| Crystal | Space group | System | Functional | Remark | ΔE<sub>sub</sub> [eV] |
|---|---|---|---|---|---|
| Cu<sub>3</sub>SbTe<sub>4</sub> | Pmn2<sub>1</sub> | Sn<sub>Sb</sub>, substituted fraction x = 1/4 | HSE06 hybrid DFT | doubtful: it includes the strain energy of another functional's geometry | -0.81 |
| fct PtCo | - | Si<sub>Pt</sub>, substituted fraction x = 1/16 | MACE-MPA-0 (machine-learned potential) | - | -0.49 |
| TiCoSi | P-62m | Ag substituting for Co, 1 in 9 | DFT-LDA | doubtful: it includes the strain energy of another functional's geometry | 1.78 |
| In<sub>8</sub>Te<sub>4</sub>Se<sub>3</sub>S | P3m1 | Br<sub>Te</sub> (site 1 of 4), substituted fraction x = 1/12 | MACE-MPA-0+D3(BJ) (machine-learned potential) | - | -0.95 |
| pyrochlore In<sub>2</sub>Si<sub>2</sub>O<sub>7</sub> | - | Ge<sub>O</sub> (4-fold site), substituted fraction x = 1/28 | rMS-RPBEl | doubtful: it includes the strain energy of another functional's geometry | 7.87 |
| nickel germanide (Ni<sub>2</sub>Ge) | P6<sub>3</sub>/mmc | Ga<sub>Ge</sub>, substituted fraction x = 1/12 | optB88-vdW | doubtful: it includes the strain energy of another functional's geometry | -0.55 |
| Sr-Au-Ag compound SrAu<sub>2</sub>Ag<sub>2</sub> | I4/mmm | In<sub>Ag</sub>, substituted fraction x = 1/10 | rev-vdW-DF2 | doubtful: it includes the strain energy of another functional's geometry | -0.40 |
| hafnium platinum silicide (HfPtSi) | Pnma | Fe<sub>Pt</sub>, substituted fraction x = 1/8 | r2SCAN+rVV10 | doubtful: it includes the strain energy of another functional's geometry | 1.52 |
| Ir-Co compound IrCo<sub>5</sub> | P-62m | Mn<sub>Co</sub> (next to 9 Co and 3 Ir), substituted fraction x = 1/30 | r2SCAN meta-GGA | - | 0.15 |
| RbAgZnSe2 | C2/m | Ni substituting for Ag, 1 in 6 | SOGGA11 | doubtful: it includes the strain energy of another functional's geometry | 1.14 |
| tantalum molybdenum sulfide (TaMoS<sub>4</sub>) | P-6m2 | Cl<sub>S</sub> (next to 3 Mo), substituted fraction x = 1/16 | r2SCAN+rVV10 | doubtful: it includes the strain energy of another functional's geometry | 0.57 |
| titanium gold hydride (Ti<sub>3</sub>AuH<sub>3</sub>) | Pm-3n | Bi<sub>Ti</sub>, substituted fraction x = 1/12 | DFT (PBEsol) | - | 2.74 |
| pyrite-type SnO2 | Pa-3 | Na substituting for Sn, 1 in 8 | AM05 | - | 5.81 |
| BaHBr<sub>2</sub> | P2/m | Sr<sub>Ba</sub> (10-fold site), substituted fraction x = 1/8 | vdW-DF3-opt1 | doubtful: the cell isn't fully relaxed | 0.32 |
| CuAl2-type NiTa<sub>2</sub> | I4/mcm | Ge<sub>Ni</sub>, substituted fraction x = 1/8 | r2SCAN meta-GGA | - | -0.54 |
| Zn<sub>4</sub>Cd<sub>2</sub>SSe<sub>5</sub> | Cm | Hg<sub>Zn</sub> (site 4 of 4), substituted fraction x = 1/12 | HSE06 hybrid DFT | - | 1.24 |
| Ti-Ir-Al compound TiIr<sub>2</sub>Al<sub>8</sub> | Immm | Ag<sub>Ir</sub>, substituted fraction x = 1/6 | HSE06 hybrid DFT | - | 2.84 |
| calcium bismuth tin oxide (CaBi<sub>2</sub>SnO<sub>6</sub>) | R3 | Ti<sub>Sn</sub>, substituted fraction x = 1/4 | TM | doubtful: it includes the strain energy of another functional's geometry | -3.89 |
| Cu<sub>3</sub>SbS<sub>4</sub> | Pmn2<sub>1</sub> | In<sub>Sb</sub>, substituted fraction x = 1/4 | HSE06 hybrid DFT | - | -0.05 |
| A15 PtTi<sub>3</sub> | - | Ca<sub>Ti</sub>, substituted fraction x = 1/24 | r2SCAN meta-GGA | - | 2.75 |
| HgZn4Te5 | I-4m2 | S substituting for Te (site 1 of 3), 1 in 25 | r2SCAN+D3(BJ) | doubtful: it includes the strain energy of another functional's geometry | -0.59 |
| Ca2Mg3La | P4/mmm | Sr substituting for La, 1 in 4 | r2SCAN meta-GGA | - | 0.16 |
| Cu<sub>3</sub>AsS<sub>4</sub> | I-42m | Fe<sub>Cu</sub> (site 1 of 2), substituted fraction x = 1/12 | HSE06 hybrid DFT | doubtful: it includes the strain energy of another functional's geometry | 0.06 |
| titanium sulfide (TiS<sub>3</sub>) | P2<sub>1</sub>/m | La<sub>Ti</sub>, substituted fraction x = 1/8 | DFT-LDA | doubtful: it includes the strain energy of another functional's geometry | 0.21 |